Calculated properties

Compound & Space group & System & Method & Remark & Result \\
\hline
reaction Al(CH3CH(CH2)CH3)3* + ZrCpCl3* → Al(CH3CH(CH2)CH3)3Cl* + ZrCpCl2* on Al-terminated D023-ZrAl3(110) & - & - & harmonic transition-state theory on optB88-vdW//rev-vdW-DF2 & the same calculation in rev-vdW-DF2 missed its lab check on barriers; only an estimate, as no saddle converged; a reactant or product has no intact minimum & log10 of the reverse rate coefficient in s⁻¹ per surface site at 300 °C, for unit coverages of the reacting species 5.9 \\
GaN & - & pair made of a vacancy on the gallium sublattice and a sulfur dopant on a nitrogen site (V_Ga–S_N), charge -2, Cs symmetry, local vibrational mode: the 4th highest of 4, in a phonon gap & r²SCAN & its lab check passed, but had no case like this & mode frequency (harmonic) 364 cm-1; harmonic frequency with ³⁴S substituted for the defect's ³²S 359 cm-1 \\
ordered Ga₀.₈₇₅Al₀.₁₂₅As & F4̄3m & selenium dopant on an arsenic site (Se_As), ordered alloy, 16e site, first shell of 1 Al and 3 Ga atoms, mean neighbour distance 2.45 Å & DD-RSH-CAM + a hydrogenic model with r2SCAN's band mass & spin-orbit coupling matters here, and is left out; this method missed its lab check & trap level Et − Ev (0/+1) 1.71 eV; trap depth Ec − Et (0/+1) 0.00 eV \\
amorphous In-Zn oxide (In:Zn = 1:1) & - & O atom (of a hydroxyl; neighbours In at 2.26 Å (which has 5 O), In at 2.27 Å (6 O), In at 2.37 Å (6 O); H at 0.978 Å; 0.98 Å from the defect) at interstitial H (charge +1; as a hydroxyl; nearest metals In at 2.6 Å, In at 2.7 Å, In at 2.7 Å, In at 2.8 Å and In at 2.9 Å), 1 eV broadening, energy scale calibrated to ZnO's measured peak & r2SCAN with half a core hole & such values missed their lab check; a learned potential made the glass & O K-edge absorption threshold (taken at a cross-section of 0.25 Mb) 533.16 eV; absorption-weighted mean photon energy ⟨E⟩ at the O K edge from 528 to 548 eV 539.46 eV; O K-edge XAS peak position (1st of 2 peaks) 535.0 eV; O K-edge photoabsorption peak location (no. 2 of 2) 539.3 eV \\
amorphous In-Ga oxide (In:Ga = 1:2) & - & nearest metal to an H on metal at an O vacancy holding one H (charge -1; with two electrons trapped on metals) & HSE06 on r2SCAN geometries & such values missed their lab check; a learned potential made the glass; some sites may ionize in a larger cell; some sites aren't minima in HSE06; some sites include a lasting rearrangement of the glass; most sites are probably less stable than at charge +1 & gallium-71 quadrupolar coupling magnitude C_Q averaged across 21 sites where the atom is gallium 25.7 MHz; ⁷¹Ga QCC magnitude (C_Q), min. of 21 sites where the metal is Ga 8.6 MHz; largest magnitude of the ⁷¹Ga quadrupole coupling constant C_Q over 21 sites where the metal is Ga 40.1 MHz; 1σ dispersion of the absolute quadrupole coupling constant C_Q of gallium-71 over 21 sites occupied by gallium 8.5 MHz; average absolute C_Q of ⁷¹Ga, 12 sites with 3 O and 1 H neighbours 25.3 MHz; average absolute C_Q of ⁷¹Ga, 9 sites with 4 O and 1 H neighbours 26.4 MHz \\
4H-SiC & - & lanthanum dopant on a carbon site (La_C), 4H stacking, hexagonal C position, Q = +3, La relaxed off-centre, free-carrier scattering not included, orientation-averaged & r2SCAN + T-matrix and Boltzmann transport & this method missed its lab check on dopants that give free carriers; the defect's scattering is probably a little low & critical defect concentration for a 10% drop in κL at 300 K 1e+18 per cm³; critical defect concentration for a 50% drop in κL at 300 K 1.8e+19 per cm³ \\
pristine (110) surface of rutile SnO₂ & - & ordered monolayer of the carboxylic acid C12H24O2 (R-COOH → RCOO* + H*, R = undecyl, H* on a surface anion), surface density 3.11 molecules per nm², 2 in each cell & optB88-vdW on rev-vdW-DF2 geometries & this kind of calculation missed its lab check; sensitive to the slab's thickness; such changes were mostly too negative & coating-induced vacuum level shift without band bending -1.74 eV \\
bare (010) β-Ga₂O₃ & - & F atom (in F5W; bonded to W; F-W 1.86 Å) of reacted WF6 (split into F5W (on Ga and O) and F (on Ga)), surface coverage 0.73 nm⁻² & HSE06 ΔSCF on r2SCAN+rVV10 geometries & its lab check passed, but had no case like this; the surface is metastable, as it has a lower form; other products may be lower; less sure, as electrons probably drifted into a level that the hole pulls down & binding energy Eb of the fluorine 1s level with respect to the vacuum level of the surface without adsorbates (calibrated to one measured line) 690.69 eV \\
reaction Ti(N(CH3)2)2(HCl)N* → Ti(N(CH3)2)2N* + HCl* on N/Ti-terminated TiN(100) & - & - & harmonic transition-state theory on r2SCAN+rVV10//rev-vdW-DF2 & the same calculation in rev-vdW-DF2 missed its lab check on barriers; only an estimate, as no saddle converged; a reactant or product has no intact minimum & log10 of the forward rate constant in s⁻¹ at 200 °C 5.1; log10 of the forward rate constant in s⁻¹ at 300 °C 6.2; log10 of the forward rate constant in s⁻¹ at 400 °C 7.0 \\
non-crystalline Ga-Zn oxide of metal composition Ga:Zn = 2:1 & - & O atom (bonded to 3 Ga and 1 Zn; to 2 Ga and 1 Zn without the defect; 3.30 Å from the defect) at interstitial H (charge -1; as H on metal; nearest metals Zn at 1.6 Å, Ga at 1.9 Å, Ga at 2.9 Å, Ga at 2.9 Å and Ga at 3.0 Å) & r²SCAN & such values missed their lab check; a learned potential made the glass; usually not the lowest form at this charge & oxygen-17 quadrupolar coupling C_Q -4.04 MHz; quadrupolar asymmetry 0.63 \\
MgCl₂ (101̄4) surface & - & ligand transfer Cl* + SiI(CH3)3 → I* + SiCl(CH3)3, which hands I to a top Mg atom (originally bonded to 5 Cl), cell area 1.56 nm² & RPBE//r2SCAN+rVV10 & r2SCAN+rVV10 missed its lab check on barriers & Ea from the adsorbed state 1.37 eV; transition state energy with respect to the separated reactants 1.49 eV; barrier for the reverse step, starting from the adsorbed products 0.63 eV \\
amorphous In-Ga oxide (In:Ga = 2:1) & - & O atom (bonded to 1 In and 2 Ga; 3.59 Å from the defect) at an O vacancy (charge +2; the missing O was bonded to 2 In and 1 Ga; nearest metals Ga at 2.0 Å, In at 2.3 Å, In at 2.6 Å, Ga at 2.9 Å and Ga at 3.7 Å) & HSE06 on r2SCAN geometries & such values missed their lab check; a learned potential made the glass; the sign means little, as η is near 1 & oxygen-17 quadrupolar coupling C_Q 4.02 MHz \\
RuSi & Pm3̄m & tensile axis [111], superimposed isotropic tension held at 2 GPa, remaining stresses relaxed, with the hydrostatically expanded crystal as the stress and strain reference & r²SCAN & past the first instability in r2SCAN & H(ε = 22.5%) − H(ε = 0) in tension 238.1 meV atom⁻¹; H(ε = 25%) − H(ε = 0) in tension 273.1 meV atom⁻¹; H(ε = 27.5%) − H(ε = 0) in tension 307.4 meV atom⁻¹; H(ε = 30%) − H(ε = 0) in tension 341.1 meV atom⁻¹; H(ε = 32.5%) − H(ε = 0) in tension 374.1 meV atom⁻¹ \\
ordered Hf₀.₅Zr₀.₅O₂ & P2₁ & lithium dopant on a hafnium site (Li_Hf), ordered alloy, elemental reference states for all atomic chemical potentials & rev-vdW-DF2 with HSE06 band edges & not checked against measurements & midgap formation energy 6.09 eV; favored charge state for the Fermi level at the gap center -3 e \\
the reaction Mo(N(CH3)2)4* → Mo(N(CH3)2)3* + N(CH3)2* on Si-terminated tetragonal MoSi2(112) & - & - & optB88-vdW//rev-vdW-DF2 & the same calculation in rev-vdW-DF2 missed its lab check; the barrier may be far too high, as the path may not begin at the reactant's lowest pose; no saddle, as the path falls straight to the products; further bonds break past the saddle & top of the proposed energy profile, referenced to the adsorbed reactant 0.27 eV; E_max of the proposed path vs. gas-phase reactant -2.92 eV \\
Si(111):OH (one OH bound to each first-layer Si) & - & etch step (*Si)3Si(OH) + HF(g) → (*Si)2SiF(OH) + *SiH (HF breaking the Si-Si back bond), in-plane cell area of 1.15 nm² & HSE06-D3(BJ)//r2SCAN+rVV10 & r2SCAN+rVV10 missed its lab check on barriers & Ea (from the adsorbed state) 1.99 eV; TS energy relative to isolated reactants 1.25 eV; reverse activation energy 1.83 eV \\
amorphous-phase InGaZnO₄ & - & O atom (bonded to 3 In; 3.11 Å from the defect) (the lower in coupling of 2 such) at an O vacancy with one H 2.6 Å away (charge -1; as H on metal; the missing O was bonded to 1 In, 1 Ga and 1 Zn; the metals nearest to the vacant site are In at 1.5 Å, Ga at 1.6 Å, Ga at 2.6 Å, Ga at 3.5 Å and Ga at 3.6 Å) & HSE06 on r2SCAN geometries & such values missed their lab check; a learned potential made the glass; the structure isn't a minimum in HSE06; metals trap two of the electrons, and in HSE06 such forms are almost never as stable as charge +1 & oxygen-17 quadrupolar coupling C_Q 5.18 MHz \\
bare Mo(110) & - & ordered monolayer of the thiol C11H25NS (R-SH → RS* + ½ H2, R = 11-aminoundecyl), 3.58 molecules per nm², 1 per cell & rev-vdW-DF2 & - & total number of gauche linkages in the tails 0 per cell; mean count of surface attachment bonds 3 per molecule; average adsorbate–substrate bond length d(S–Mo) 2.47 Å \\
a-InGaZnO (In:Ga:Zn = 1:1:2) & - & O atom (bonded to 1 Ga and 2 Zn; 2.87 Å from the defect) at an O vacancy holding one H (charge -1; as H on metal; the missing O was bonded to 1 Ga and 2 Zn; nearest metals Zn at 1.6 Å, Ga at 1.7 Å, Zn at 2.1 Å, Zn at 3.2 Å and Ga at 3.3 Å) & LAK on r2SCAN geometries & such values missed their lab check; a learned potential made the glass; it may ionize in a larger cell; metals trap two of the electrons, and in HSE06 such forms are almost never as stable as charge +1 & oxygen-17 quadrupolar coupling C_Q 3.54 MHz \\
bare TiO₂ rutile (110) surface & - & surface Ti atom (bonded to 5 O, and to Cl of the adsorbate; 0.9 Å below the adsorbate-free surface's top heavy atom) beside reacted MoO2Cl2 (split into ClMoO2 (on O and Ti) and Cl (on Ti)), surface coverage 0.87 nm⁻² & r2SCAN ΔSCF on r2SCAN+rVV10 geometries & its lab check passed, but had no case like this; its calibration, in a metal, may not carry over; other products may be lower; less sure, as electrons probably drifted into a level that the hole pulls down; less sure for a transition metal in a compound & binding energy Eb of the titanium 2p3/2 level with respect to the vacuum level of the surface without adsorbates (calibrated to one measured line) 463.92 eV \\
MFM capacitor at 0 V (ferroelectric: Pca21 Hf₀.₅Zr₀.₅O₂ (111), both electrodes: Pt (111)) & - & 6 cation planes thick, ordered alloy, fcc Pt strained to fit the film, abrupt single-domain model, polarization counted from cubic fluorite, with Ta in place of all the outermost cations and 1/2 O added for each outermost cation at its top interface, polarized toward the top interface & PBEsol with a finer k-mesh on r2SCAN+rVV10 geometries & the same calculation in HSE06 missed its lab check; an electrode reconstructed & electron SBH at the interface on the tail side of the polarization vector 2.00 eV; φBn at the interface where P points from the film into the electrode 1.79 eV; depth of the valence-band maximum below the electrode Fermi level (P away from the interface) 2.01 eV; hole SBH at the interface on the head side of the polarization vector 2.23 eV \\
the reaction Al(iPr-amd)Cl2* → AlCl2* + iPr-amd* on Al-terminated NiAl(100) & - & iPr-amd: N,N'-diisopropylacetamidinate & harmonic transition-state theory on rev-vdW-DF2 & this method missed its lab check on barriers; the barrier may be far too high, as the path may not begin at the reactant's lowest pose & log10 of the forward rate constant in s⁻¹ at 200 °C 7.5; log10 of the forward rate constant in s⁻¹ at 300 °C 8.6; log10 of the forward rate constant in s⁻¹ at 400 °C 9.3; log10 of the reverse rate coefficient in s⁻¹ per surface site at 300 °C, for unit coverages of the reacting species 5.6; base-10 logarithm of the reactive sticking coefficient at 300 °C 0.0 \\
8-formula-unit perovskite SrZrO₃ cell containing 1 W in place of Zr and 1 vacant Sr site & - & minimum-energy configuration among those sampled, fully optimized, P1 symmetry, a ≤ b ≤ c in pseudocubic notation & DFT-LDA & not checked against measurements & lattice parameter a 4.022 Å; length of lattice vector b 4.028 Å; unit-cell dimension c 4.050 Å; V per formula unit 65.61 Å³; mean interoctahedral B–X–B bond angle 157.4 degrees; maximum deviation from 90° of the angles between lattice vectors 0.3 degrees \\
Si₂H₆(ads) → SiH₃SiH₂(ads) + H(ads) on Ir(211) at a F precoverage of 12.8 nm⁻² & - & A = 1.09 nm² & harmonic transition-state theory on rev-vdW-DF2 & this method missed its lab check on clean surfaces' barriers; the layer rearranges into a higher form than its reference, and a lower one may exist; the barrier may be too low, as DFT didn't follow the whole path; an earlier saddle may be higher & log10 of the reactive sticking coefficient at 300 °C, neglecting site blocking by the layer 0.0 \\
cyclo[CH(O)CHCHCH₂CHCH](ads) + O(ads) → cyclo[CH(O)CHCHCHCHCH](ads) + OH(ads) on Rh(100) & - & - & harmonic transition-state theory on optB88-vdW//rev-vdW-DF2 & the same calculation in rev-vdW-DF2 missed its lab check on barriers & log10(kf/s⁻¹) at 200 °C, per site at unit coverages 3.3; log10(kf/s⁻¹) at 300 °C, per site at unit coverages 5.0; log10(kf/s⁻¹) at 400 °C, per site at unit coverages 6.1 \\
surface-fluorinated monoclinic HfO₂(001) bearing 7.6 bridging fluorine atoms per square nanometer & - & surface Hf atom (bonded to 4 O and 2 F, and to O of the adsorbate; 1.1 Å below the adsorbate-free surface's top heavy atom) beside adsorbed atomic O, surface coverage 0.95 nm⁻² & r2SCAN ΔSCF on r2SCAN+rVV10 geometries & its lab check passed, but had no case like this; one of several forms of this termination; the surface is metastable, as it has a lower form; its calibration, in a metal, may not carry over; less sure for a transition metal in a compound & binding energy Eb of the hafnium 4f7/2 level with respect to the vacuum level of the surface without adsorbates (calibrated to one measured line) 23.06 eV \\
AlAs & - & pair made of a vacancy on the aluminum sublattice and a tellurium dopant on an arsenic site (V_Al–Te_As), lowest-energy configuration for each charge state & HSE & the spin is unsure; not checked against measurements & minimum principal component of the elastic dipole tensor for q = 0 (positive = expansive) -0.4 eV; P2 (q = 0), elastic dipole tensor eigenvalue with P1 ≤ P2 ≤ P3 (positive for expansion) 0.0 eV; largest principal value of the elastic dipole tensor in charge state 0 (positive for lattice expansion) 3.5 eV \\
Ru(101̄0) with 6.5 Cl/nm² on the terrace & - & etch step *RuO2 + *Cl → RuO2Cl(g) (the Ru is an adatom, and takes Cl from the terrace), cell area 0.92 nm² & r2SCAN+rVV10 & r2SCAN+rVV10's magnetism here may be an artefact & ZPE correction to the activation energy -0.01 eV \\
monoclinic ZrO₂ & P2₁/c & pair made of an yttrium dopant on a zirconium site and a carbon dopant on an oxygen site (Y_Zr–C_O), charge +3, at a 3-fold site of O, C1 symmetry, atom: the defect's C, with 2 O and 2 Zr as neighbours & r²SCAN & - & highest local vibrational mode (LVM) frequency with only this atom allowed to move 1076 cm-1; middle principal Einstein frequency of the atom with the rest of the lattice held fixed 980 cm-1; single-atom vibrational frequency in the softest direction with all other atoms frozen 505 cm-1 \\
alpha-quartz SiO₂ & - & lead dopant on a silicon site (Pb_Si), charge -1, spin 1/2, about C1 symmetry, nucleus: O with 1 Si at 1.58 Å and 1 Pb at 2.13 Å, 2.13 Å from the atom with the most spin & r2SCAN on HSE06 geometries & the sign means little, as η is near 1 & eQV_zz/h at the ¹⁷O nucleus 4.02 MHz \\
pristine Au(111) & - & surface Au atom (bonded to 9 Au, and to Cl of the adsorbate; level with the adsorbate-free surface's top heavy atom; one of 5 alike) beside the adsorbed product of the step MoCl5 → MoCl4* + Cl*, surface coverage 0.86 nm⁻² & RPBE ΔSCF on r2SCAN+rVV10 geometries & its lab check passed, but had no case like this; the real surface's full reconstruction is left out; the product may have lower forms & Au 4f7/2 binding energy (referenced to the Fermi level, calibrated to one measured line) 83.59 eV; XPS chemical shift of Au 4f7/2 from the substrate component -0.36 eV \\
beta-Si₃N₄ & - & interstitial silver (Agᵢ), charge -2, spin 1/2, about Cs symmetry, nucleus: Ag with 6 N at 2.55 to 2.89 Å and 5 Si at 2.63 to 2.92 Å, part of the defect, 2.7 Å from the atom with the most spin & HSE & transition-metal guests' couplings missed their lab check; this charge is never the stable one & anisotropic ¹⁰⁷Ag hyperfine constant b (A∥ = a + 2b) 2.84 MHz \\